| Compound | Space group | Case | Theory | Result |
|---|---|---|---|---|
| Pd9CuIn2 | P4/mmm | neutral Va_In, 24-atom cell | HSE06 | density of states N(E) averaged over approximately E_F ± 0.4 eV 0.670 states/eV per atom |
| Cu3NiTe4 | P-43m | P_Te, 1 in 16 | r2SCAN | density of states N(E) averaged over approximately E_F ± 0.4 eV 0.687 states/eV per atom |
| BaIrCu | C2/m | - | PBEsol | density of states N(E) averaged over approximately E_F ± 0.4 eV 0.520 states/eV per atom |
| Y3Ag2Al7 | C2/m | Zn_Al (6-fold site), 1 in 21 | HSE06 | density of states N(E) averaged over approximately E_F ± 0.4 eV 0.315 states/eV per atom |
| NiCu3Al2 | C2/m | - | PBEsol | density of states N(E) averaged over approximately E_F ± 0.4 eV 0.572 states/eV per atom |
| V4Fe3Co | P4/mmm | neutral V-on-Co antisite, 32-atom cell | PBEsol | density of states N(E) averaged over approximately E_F ± 0.4 eV 1.271 states/eV per atom; spin polarization ratio near the Fermi energy 41.53 %; total spin magnetic moment of the cell 13.06 μ_B; largest atomic spin magnetic moment 1.135 μ_B |
| La4PdPS2 | P2/m | - | BLYP | density of states N(E) averaged over approximately E_F ± 0.4 eV 0.743 states/eV per atom |
| NiAgCu2 | I4/mmm | - | MGGAC | density of states N(E) averaged over approximately E_F ± 0.4 eV 0.551 states/eV per atom |